We ran r2SCAN+rVV10 on Ta3TeI3Br4 (space group P3m1, #156) and found that its electron density of states mass is 4.9 m_e, its effective density of conduction states at 300 K is 2.7e+20 per cm³, its distance to the next conduction band is 0.96 eV, its hole mass is 7.8 m_e, its hole density of states mass is 14 m_e and its effective density of valence states at 300 K is 1.4e+21 per cm³. When AcS2 (space group P2_1/c, #14) is calculated with r2SCAN+rVV10, the electron density of states mass is 0.41 m_e, the effective density of conduction states at 300 K is 6.6e+18 per cm³, the distance to the next conduction band is 1.00 eV, the hole mass is 0.64 m_e, the hole density of states mass is 1.9 m_e and the effective density of valence states at 300 K is 6.6e+19 per cm³.